First-principles data

Compound, Theory, Ideal work of separation [J/m^2], Minimum interfacial distance [Å], Interface dipole [eV]
film of cubic HfO2 (110) on orthorhombic Ca2SiO4 (010), r2SCAN+rVV10, 2.13, 2.00, 0.64